Calculated properties

HSE run on Ti₆CSb₂ (Fm3̄m), (101)-oriented surface, 14.3 Å thick layer (remark: doubtful: it includes the strain energy of another functional's geometry) finished: surface energy σ = 1.4 J/m2
PET-OMAD-S (machine-learned potential) run on ScZrP₂ (P4/mmm), (110)-oriented surface, 5.2 Å thick layer finished: surface energy σ = 0.9 J/m2
GGA-PBEsol run on AuAl8 (I4/mmm), (001) surface, 8.0 Å film finished: surface energy σ = 1.1 J/m2
GGA-PBEsol run on Pb₃SnS₂Se₂ (P4/mmm), (110)-oriented surface, 6.0 Å thick layer finished: surface energy σ = 0.2 J/m2
vdW-DF run on BaAsF (Cmcm), (001)-oriented surface, 6.5 Å thick layer (remark: doubtful: it includes the strain energy of another functional's geometry) finished: surface energy σ = 0.6 J/m2
vdW-DF-C09 run on LiScIrSb (F4̄3m), (110)-oriented surface, 11.3 Å thick layer (remark: doubtful: it includes the strain energy of another functional's geometry) finished: surface energy σ = 1.5 J/m2
r²SCAN run on Zr2Ni4ZnAl (P-3m1), (11-20) surface, 10.1 Å film finished: surface energy σ = 2.1 J/m2
SevenNet-0+D3(BJ) (machine-learned potential) run on Al2GaP2As (Imm2), (010) surface, 5.9 Å film finished: surface energy σ = 1.0 J/m2
MACE-MPA-0 (machine-learned potential) run on Ni₂PtF₈ (C2/m), (001)-oriented surface, 8.3 Å thick layer (remark: not the ground state) finished: surface energy σ = 0.2 J/m2
HSE12 run on Ta4GaB (P4/mcc), (110) surface, 8.5 Å film (remark: doubtful: it includes the strain energy of another functional's geometry) finished: surface energy σ = 3.2 J/m2
MS-PBEl run on W2Cr (Cmcm), (001) surface, 4.3 Å film (remark: doubtful: it includes the strain energy of another functional's geometry) finished: surface energy σ = 3.3 J/m2
LDA run on Pd₅Ni₂ (I4/mmm), (100)-oriented surface, 4.0 Å thick layer (remark: doubtful: it includes the strain energy of another functional's geometry) finished: surface energy σ = 2.5 J/m2
HSE run on Y₃C₂ (P3̄m1), (112̄0)-oriented surface, 3.6 Å thick layer (remark: doubtful: it includes the strain energy of another functional's geometry) finished: surface energy σ = 1.3 J/m2
GGA-PBEsol run on Sc3Ga4Ge2 (P-62m), (10-10) surface, 5.9 Å film finished: surface energy σ = 1.1 J/m2
HSE run on Ti5WZn2 (I4/mmm), (100) surface, 4.5 Å film (remark: doubtful: it includes the strain energy of another functional's geometry) finished: surface energy σ = 2.1 J/m2
LDA run on elpasolite K₂NaCrF₆, (110)-oriented surface, 11.7 Å thick layer (remark: doubtful: it includes the strain energy of another functional's geometry) finished: surface energy σ = 0.6 J/m2